{"compound": "hydroxylated (-111) face of monoclinic-phase HfO2 bearing 2.3 terminal and 2.3 bridging OH groups per square nanometer", "system": "O atom (bonded to H and O, and to Hf of the surface; donating an H bond to O) of intact adsorbed H2O2, coverage 0.76 per nm²", "method": "r2SCAN on r2SCAN+rVV10 geometries", "remark": "less sure, as electrons probably drifted into a level that the hole pulls down", "Bader charge on core-ionised O, counting the hole's positive charge [e]": -0.44, "ΔN_Bader of the adsorbate (core-hole state minus ground state, overestimates charge transfer)": 0.28}
{"compound": "quartz (SiO2)", "space_group": "P3221", "system": "N–H complex (N_O–H_i), charge 0, atom: O with 2 Si at 1.62 Å, 2.3 Å from the defect", "method": "r²SCAN", "net Bader charge on O in the ground state [e]": -1.62, "change in O Bader charge relative to the perfect crystal [e]": 0.00}
{"compound": "gaseous nitric acid (HNO3)", "system": "O atom (bonded to N; one of 2 alike), isolated molecule", "method": "r2SCAN on r2SCAN+rVV10 geometries", "O Bader charge (ground state) [e]": -0.43, "Bader charge on core-ionised O, counting the hole's positive charge [e]": -0.26}
{"compound": "bare Si(100) slab with p(2×2) dimer buckling", "system": "O atom (bonded to C; O-C 1.15 Å; one of 2 alike) of intact adsorbed Co(CO)3(NO), coverage 0.85 per nm²", "method": "r2SCAN on r2SCAN+rVV10 geometries", "O Bader charge (ground state) [e]": -1.14, "initial-state ΔBE(O 1s) range across like atoms (max − min) [eV]": 0.38}
{"compound": "bare Si0.5Ge0.5(100), with buckled dimers (p(2×2))", "system": "O atom (in ClMoO2; bonded to Mo, and to Si of the surface) of reacted MoO2Cl2 (split into ClMoO2 (on Ge and Si) and Cl (on Si)), coverage 0.82 per nm²", "method": "r2SCAN on r2SCAN+rVV10 geometries", "remark": "one random arrangement of the alloy; other products may be lower", "O Bader charge (ground state) [e]": -1.31}
{"compound": "amorphous Al2O3 between TiN(001) electrodes with 5.2 more O per nm²", "system": "O atom (bonded to 3 Al at 1.89 to 2.05 Å and 1 Ti at 2.21 Å; 2.3 Å from the defect's centre; 2.1 Å into the amorphous Al2O3 from the electrode's outer plane) at an O vacancy (3.9 Å into the amorphous Al2O3 from the electrode's outer plane) in a stack", "method": "r²SCAN", "remark": "one small model of the interface; the stack has a lower, rebuilt form", "O Bader charge (ground state) [e]": -1.64, "core-hole-induced increase in on-site electron occupation for bands within about 1 eV of EF": 0.00}
{"compound": "sapphire (Al2O3)", "system": "C–F complex (CAl–FO), charge +2", "method": "r²SCAN", "O Bader charge averaged over 2 atoms located 1.6 Å from the center of the defect [e]": -1.38, "QTAIM charge of a single Al atom 2.2 Å away from the defect centre [e]": 2.52, "QTAIM charge of a single O atom 2.3 Å away from the defect centre [e]": -1.64, "q_Bader(O) for one atom 2.4 Å from the defect center (lower of 2 distinct values at this distance) [e]": -1.64, "Bader charge of one O atom 2.4 Å from the defect center (higher value of the 2 types at that distance) [e]": -1.38, "QTAIM charge of a single Al atom 2.5 Å away from the defect centre [e]": 2.52}
{"compound": "bare a-InGaZnO4 surface", "system": "surface O atom (bonded to 2 Ga, and to Zr of the adsorbate; 0.2 Å below the adsorbate-free surface's top heavy atom) beside intact adsorbed ZrCp(NMe2)3, coverage 0.86 per nm²", "method": "r2SCAN on r2SCAN+rVV10 geometries", "remark": "one small patch, and a learned potential made the glass; at best metastable, as a reacted form is lower", "O Bader charge (ground state) [e]": -1.30, "Bader charge on core-ionised O, counting the hole's positive charge [e]": -0.80}
{"compound": "Ir(111), with a quarter layer of O in fcc hollows (2×2)", "system": "O atom (bonded to C, and to Ir of the surface) of intact adsorbed Mo(CO)6, coverage 0.98 per nm²", "method": "r2SCAN on r2SCAN+rVV10 geometries", "remark": "partly dissociated, with a bond stretched by over 18%; at best metastable, as a reacted form is lower; a bond of the surface opens", "O Bader charge (ground state) [e]": -1.12, "Bader charge on core-ionised O, counting the hole's positive charge [e]": -0.71, "ΔN_Bader of the adsorbate (core-hole state minus ground state, overestimates charge transfer)": 0.74}
{"compound": "HfZrO4", "space_group": "Pc", "system": "C–N complex (CO–NO), polar orthorhombic phase, Hf and Zr in alternate (001) planes, charge -1, on the O site with 2 Hf at 2.12 to 2.24 Å and 2 Zr at 2.15 to 2.26 Å and the O site with 2 Zr at 2.04 to 2.16 Å and 1 Hf at 2.13 Å", "method": "r²SCAN", "QTAIM charge of a single O atom 4.3 Å away from the defect centre [e]": -1.34, "QTAIM charge of a single Hf atom 4.4 Å away from the defect centre [e]": 2.65}
{"compound": "anatase TiO2", "space_group": "I41/amd", "system": "Mg atom occupying a Ti lattice site (MgTi), charge 0, atom: O with 1 O at 1.51 Å and 2 Ti at 1.96 to 2.03 Å, 2.5 Å from the defect", "method": "r²SCAN", "remark": "metastable, as the same atoms form a lower defect", "net Bader charge on O in the ground state [e]": -0.66, "change in O Bader charge relative to the perfect crystal [e]": 0.50}
{"compound": "W(110) (clean surface)", "system": "O atom (bonded to H and C, and to W of the surface) of intact adsorbed EtOH, coverage 0.88 per nm²", "method": "r2SCAN on r2SCAN+rVV10 geometries", "O Bader charge (ground state) [e]": -1.25, "Bader charge on core-ionised O, counting the hole's positive charge [e]": -0.88, "ΔN_Bader of the adsorbate (core-hole state minus ground state, overestimates charge transfer)": 0.45}
{"compound": "B4 ZnO", "system": "Sb atom occupying a Zn lattice site (SbZn), charge +1, atom: O with 1 Sb at 2.04 Å and 3 Zn at 2.08 to 2.09 Å, 2.0 Å from the defect", "method": "r²SCAN", "net Bader charge on O in the ground state [e]": -1.28, "change in O Bader charge relative to the perfect crystal [e]": -0.01}
{"compound": "p(2×1)-O/Mo(110) (0.5 ML, threefold hollow)", "system": "surface O atom (bonded to 3 Mo, and to Si of the adsorbate; 0.3 Å above the adsorbate-free surface's top heavy atom) beside reacted SiMe3Cl (split into C3H9Si (on O) and Cl (on Mo)), coverage 0.89 per nm²", "method": "r2SCAN on r2SCAN+rVV10 geometries", "remark": "other products may be lower", "O Bader charge (ground state) [e]": -1.42, "Bader charge on core-ionised O, counting the hole's positive charge [e]": -0.91}
{"compound": "cubic Y2O3", "space_group": "Ia-3", "system": "vacancy of O next to a vacancy of Y, charge -1, on the Y site with 6 O at 2.25 to 2.33 Å", "method": "r²SCAN", "O Bader charge averaged over 2 atoms located 2.6 Å from the center of the defect [e]": -1.43, "QTAIM charge of a single Y atom 2.9 Å away from the defect centre [e]": 2.14, "QTAIM charge of a single O atom 3.0 Å away from the defect centre [e]": -1.42, "QTAIM charge of a single O atom 3.2 Å away from the defect centre [e]": -1.42, "QTAIM charge of a single Y atom 3.2 Å away from the defect centre [e]": 2.16, "QTAIM charge of a single Y atom 3.3 Å away from the defect centre [e]": 2.16}
{"compound": "sinoite (Si2N2O)", "system": "interstitial H (H_i), charge +1", "method": "r²SCAN", "QTAIM charge of a single O atom 3.6 Å away from the defect centre [e]": -1.63, "QTAIM charge of a single N atom 3.7 Å away from the defect centre [e]": -2.30}
{"compound": "bare RuAl(110)", "system": "O atom (bonded to H and C, and to Ru of the surface) of intact adsorbed CF3COOH, coverage 1.00 per nm²", "method": "r2SCAN on r2SCAN+rVV10 geometries", "O Bader charge (ground state) [e]": -1.18, "Bader charge on core-ionised O, counting the hole's positive charge [e]": -0.76, "ΔN_Bader of the adsorbate (core-hole state minus ground state, overestimates charge transfer)": 0.56}
{"compound": "additional O atom in a-Ti42Si8N50", "system": "in one cell, at the highest saddle of the easiest endless path, with nearby atoms Si 1.72, Ti 2.15, Ti 2.19, Ti 2.71 Å away", "method": "r²SCAN", "remark": "a learned potential made the glass", "AIM charge of O [e]": -1.43, "estimated partial volume per O atom [Å3]": -5.5, "largest single-atom displacement in the host matrix (species: N) [angstrom]": 0.75}
{"compound": "bare CoSi2(111), ending in a Si-Co-Si trilayer", "system": "O atom (bonded to 2 H, and to Si of the surface) of intact adsorbed H2O, coverage 0.91 per nm²", "method": "r2SCAN on r2SCAN+rVV10 geometries", "O Bader charge (ground state) [e]": -1.39, "Bader charge on core-ionised O, counting the hole's positive charge [e]": -1.07, "ΔN_Bader of the adsorbate (core-hole state minus ground state, overestimates charge transfer)": 0.52}
{"compound": "(111) surface of TiN with a full oxygen overlayer where the next nitrogen layer would lie and hydrogen on every third oxygen atom", "system": "O atom (in C4H8O; bonded to C, and to 3 Ti of the surface) of reacted butanal (turned into C4H9O2 (with OH from the slab, on Ti)), coverage 1.08 per nm²", "method": "r2SCAN on r2SCAN+rVV10 geometries", "remark": "an idealized termination; other products may be lower", "O Bader charge (ground state) [e]": -1.22, "Bader charge on core-ionised O, counting the hole's positive charge [e]": -0.77, "ΔN_Bader of the adsorbate (core-hole state minus ground state, overestimates charge transfer)": 0.45}
{"compound": "monoclinic Ga2O3", "system": "N–vacancy complex (NO–VO), charge -1, on the O site with 3 Ga at 1.84 to 1.94 Å and the O site with 4 Ga at 1.87 to 2.07 Å", "method": "r²SCAN", "QTAIM charge of a single O atom 3.9 Å away from the defect centre [e]": -1.31, "QTAIM charge of a single O atom 4.3 Å away from the defect centre [e]": -1.30, "QTAIM charge of a single O atom 4.4 Å away from the defect centre [e]": -1.30}
{"compound": "monoclinic ZrO2", "space_group": "P21/c", "system": "Ta on Zr's site, charge +1", "method": "r²SCAN", "QTAIM charge of a single O atom 1.9 Å away from the defect centre [e]": -1.25, "QTAIM charge of a single O atom 2.0 Å away from the defect centre [e]": -1.26, "O Bader charge averaged over 3 atoms located 2.1 Å from the center of the defect [e]": -1.30, "O Bader charge averaged over 2 atoms located 2.2 Å from the center of the defect [e]": -1.33, "Zr Bader charge averaged over 3 atoms located 3.4 Å from the center of the defect [e]": 2.67, "Zr Bader charge averaged over 3 atoms located 3.5 Å from the center of the defect [e]": 2.66}
{"compound": "rhombohedral LaAlO3", "system": "vacancy–H complex (V_La–H_i), charge -2", "method": "r²SCAN", "QTAIM charge of a single O atom 1.6 Å away from the defect centre [e]": -1.49, "O Bader charge averaged over 4 atoms located 2.6 Å from the center of the defect [e]": -1.55, "O Bader charge averaged over 2 atoms located 2.8 Å from the center of the defect [e]": -1.55, "Al Bader charge averaged over 2 atoms located 2.8 Å from the center of the defect [e]": 2.51, "O Bader charge averaged over 4 atoms located 3.1 Å from the center of the defect [e]": -1.56, "QTAIM charge of a single La atom 3.3 Å away from the defect centre [e]": 2.15}